InGaAlN3 (space group #156), under biaxial strain of -3% in the (11-20) plane | HSE06 | theoretical band gap 2.07 eV
Cu5Sn2 (space group #123) | HSE06 | density of states within about 0.2 eV of the Fermi level 0.250 states/eV per atom